[DFT-r2SCAN] Sc₄Ni₂PtAu [R3̄m]: stiffness coefficient c14 = -1.6 GPa
[DFT-r2SCAN] Sr₂CaAu₄Ga₃ [P4̄m2]: stiffness coefficient c44 = 15.0 GPa
[r²SCAN+U+rVV10] Ni(CO₃)(O₂) [P1]: stiffness coefficient c11 = 113 GPa, stiffness coefficient c12 = 39.0 GPa, stiffness coefficient c13 = 12.5 GPa, stiffness coefficient c22 = 154 GPa, stiffness coefficient c23 = 14.1 GPa, stiffness coefficient c33 = 30.6 GPa
[DFT-r2SCAN] SrYRh₆B₄ [Pmmm]: stiffness coefficient c11 = 370 GPa, stiffness coefficient c12 = 131 GPa, stiffness coefficient c13 = 129 GPa